| Crystal | Case | Method | Remark | Arrhenius E_des for intact molecular desorption at 250 °C [eV] | Base-10 logarithm of the rate constant for desorption of the intact molecule in s⁻¹ at 150 °C | Base-10 logarithm of the rate constant for desorption of the intact molecule in s⁻¹ at 250 °C | Base-10 logarithm of the rate constant for desorption of the intact molecule in s⁻¹ at 350 °C | Base-10 logarithm of the rate constant for desorption of the intact molecule in s⁻¹ at 450 °C |
|---|---|---|---|---|---|---|---|---|
| amorphous SiO2 with 4.1 Si-CH3 per nm² | (cyclopentadienyl)tris(dimethylamido)hafnium adsorbed, 1.45 nm² cell | transition-state theory on HSE06-D3(BJ)//r²SCAN+rVV10 | not checked against measurements; one patch of a glass that a learned potential made; the slab may have a lower form | 0.78 | 9.3 | 11.1 | 12.3 | 13.2 |